compound  space group  system  functional  remark  result
bond-breaking step CH<sub>3</sub>CH(CH<sub>3</sub>)OH* → CH<sub>3</sub>CH(CH<sub>3</sub>)O* + hydrogen adatom on molybdenum (110) with a preadsorbed CH<sub>2</sub>CHCHCH<sub>2</sub> density of 1.8 nm⁻²  -  supercell area of 1.12 nm²  harmonic transition-state theory on RPBE//rev-vdW-DF2  the layer has a lower arrangement that the search missed; any barrier to entering the layer is left out; may be too fast, as any rise to the separated fragments isn't counted  common logarithm of the reaction probability per surface collision from the gas phase at 300 °C, layer blocking not included -7.6
amorphous In-Zn oxide (In:Zn = 1:3)  -  O atom (bonded to 2 In and 2 Zn at 1.91 to 2.22 Å), defect-free, quenched sample 7  DFT (r2SCAN)  such values missed their lab check; a learned potential made the glass  ¹⁷O C_Q 3.90 MHz; asymmetry parameter of the nuclear quadrupole interaction 0.66
near-surface diffusion of atomic B into the Rh(110) slab  -  B coverage 1.6 × 10¹⁴ cm⁻², on-surface → subsurface (to 2.15 Å depth), lowest-energy site for each  BEEF-vdW on rescaled rev-vdW-DF2 geometries  not checked against measurements  effective barrier for the overall process, ZPE not included 0.57 eV
reaction Al(CH3)2(Cp)* → Al(CH3)(Cp)* + CH3* on Al-terminated NiAl(100)  -  -  harmonic transition-state theory on RPBE//rev-vdW-DF2  -  log₁₀ of the surface reaction probability per collision from the gas phase at 300 °C -0.9
Al1 N2 Ti1  I4<sub>1</sub>/amd  argon hopping between interstitial positions, stable site: Ar in place of N, N pushed out, slowest path, the [001] direction  RPBE + harmonic transition-state theory on rescaled r²SCAN geometries and vibrations  not checked against measurements; the small cell strains the interstitial, raising its energy; the small cell strains the saddle, raising its energy; most of the impurity would be trapped at vacancies, so a measured diffusivity would be lower  log10 of the diffusion coefficient in m²/s at 100 °C -37.9; log10 of the diffusion coefficient in m²/s at 400 °C -23.9; log10 of the diffusion coefficient in m²/s at 800 °C -17.4; apparent activation energy of the diffusion coefficient at 400 °C 2.32 eV; log₁₀[D₀/(m² s⁻¹)] at 400 °C -6.5
bare monoclinic WO<sub>3</sub>(001)  -  reaction H2S → SH* + H* (dissociative adsorption), 1.08 nm² supercell  HSE06-D3(BJ)//r²SCAN+rVV10  r2SCAN+rVV10 missed its lab check on barriers  activation barrier from the adsorbed state 1.10 eV; ΔE<sub>TS</sub> with reactants at infinite separation as reference 0.20 eV; reverse barrier 0.01 eV; overall kinetic barrier (largest cumulative energy climb between any state and a later one) 1.10 eV
Pd adatom at a close-packed Pt(100) step  -  -  transition-state theory on PBEsol with r²SCAN+rVV10's prefactor  the same calculation in r2SCAN+rVV10 missed its lab check on barriers; the prefactor is assumed, and may be tenfold off  rate constant k(25 °C) per path for descent of the step by the exchange mechanism 4.5e-10 s⁻¹; rate constant k(100 °C) per path for descent of the step by the exchange mechanism 1.1e-05 s⁻¹; rate constant k(250 °C) per path for descent of the step by the exchange mechanism 1.0 s⁻¹; rate constant k(400 °C) per path for descent of the step by the exchange mechanism 610 s⁻¹
fluorine-modified α-Al<sub>2</sub>O<sub>3</sub>(1-102) (8.2 O/nm² of the bare surface replaced, each by 2 F)  -  1.22 nm² supercell  HSE06//r²SCAN+rVV10  a rebuilt layer, which a real surface needn't reach  modification-induced vacuum level shift, measured against the potential deep inside the slab 2.35 eV
porous organosilicate glass (SiCOH) with a CH3:Si ratio of 2:3 (Si<sub>27</sub>C<sub>18</sub>O<sub>45</sub>H<sub>54</sub> model)  -  one NO molecule, at one supercell's bottleneck, with a closest N–H contact of 2.86 Å and its centre 2.99 Å from the nearest atom of the empty host  r²SCAN+rVV10  the glass is a bond-switching model; the search can miss sites where the gas takes an electron or reacts; a lower path may be missing; the top is approximate, as no saddle converged  site-to-site jump distance across the barrier 1.4 Å; max net atomic shift over the hop (glass atoms only) 0.1 Å; hopping barrier for that one jump from its shallower minimum, using coarser settings 0.00 eV; single-hop migration barrier from the deeper site (coarser settings) 0.01 eV
OsAl  Pm-3m  free-standing 1.12 nm thick (111) film, 13 atomic layers, both faces Al-terminated  PBEsol on rescaled r²SCAN geometries  this method missed its lab check on elements' work functions  work function Φ 4.80 eV
tetragonal GeO<sub>2</sub>  -  substitutional cadmium impurity at the germanium site, charge -1, spin 1/2, about D2h symmetry, nucleus: O with 3 Ge at 1.87 to 1.90 Å, 4.46 Å from the atom with the most spin, mean of 8 alike  r²SCAN on HSE06 geometries  in a test radical the isotropic part was over 25% off the all-electron value  ¹⁷O hyperfine coupling (A<sub>xx</sub> + A<sub>yy</sub> + A<sub>zz</sub>)/3 -2.46 MHz; A<sub>dip</sub>(¹⁷O) (A∥ = A<sub>iso</sub> + 2A_dip) -2.78 MHz
monoclinic HfO<sub>2</sub>  -  substitutional arsenic impurity at the oxygen site, threefold-coordinated O site, charge state +5, As relaxed off-site into an interstitial–vacancy-like configuration  hybrid DFT (HSE06)  -  minimum principal value of the onsite force-constant tensor Φ<sub>ii</sub> of the arsenic atom 18.7 eV/Å²; As self-force constant in the principal direction of intermediate stiffness 24.5 eV/Å²; on-site IFC of As (stiffest axis) 39.4 eV/Å²
W-doped Zn<sub>2</sub>SnO<sub>4</sub> (P<sub>4122</sub>), 12.5% W_Zn, 3.1×10²¹ cm⁻³  -  ordered array of neutral impurities, 6 nearest-neighbor O, pure host's r2SCAN lattice, local symmetry 2, spin-orbit coupling neglected  DFT (r2SCAN)  the same calculation in HSE06 missed its lab check  BM shift (undoped host, RBA, same electron density n) 1.912 eV; optical mass m<sub>opt</sub> of the unperturbed host bands filled to the same electron concentration 0.591 m0; bare plasma frequency ω<sub>p</sub> of the pristine host under rigid-band n-type doping to the same carrier density 2.68 eV
Si2 Ti1  Cmcm  aluminum diffusion by exchange with a vacancy, substituting for Si, with an Si vacancy partner, cell setting a < c < b  RPBE on r²SCAN geometries  not checked against measurements; activation energies built on it missed their lab check  migration energy along [100] 0.70 eV; in-plane (010) migration barrier, upper bound 0.71 eV; upper limit on the migration energy for diffusion in all three dimensions 1.86 eV; maximum saddle-point energy of the dopant-moving jumps, with the lowest dopant–vacancy pair as zero 0.46 eV
wurtzite BeO  -  lithium–hydrogen complex (Li<sub>Be</sub>–H<sub>i</sub>), ground-state structure at each charge state q  DFT (r2SCAN)  not checked against measurements  V<sub>rel</sub> (q = 0) 6.9 Å^3; slope of the defect formation energy versus biaxial strain in the (001) plane (tensile positive) for charge state 0 -181 meV/%; lowest slope of formation energy vs. tensile strain among defect orientations, uniaxial stress along [100], charge 0 -72 meV/%; rate of change of the formation energy with uniaxial-stress tensile strain along [100], q = 0, highest value over orientations -66 meV/%
Al2O3 on GaN(0001)  -  O atom (bonded to 2 Al at 1.80 to 1.87 Å and 1 Ga at 1.84 Å; 2.9 Å from the defect's centre; 0.7 Å into the amorphous Al2O3 from the interface at the Ga face (0001) of GaN) at an O vacancy with added 2 H (charge 0; 0.7 Å into the amorphous Al2O3 from the interface at the Ga face (0001) of GaN) in a stack  HSE06 ΔSCF  atoms' shifts narrowly missed their lab check; one small model of the interface; the glass has partly ordered  ΔBE(O 1s) vs. the interior mean of defect-free amorphous Al<sub>2</sub>O<sub>3</sub> -0.89 eV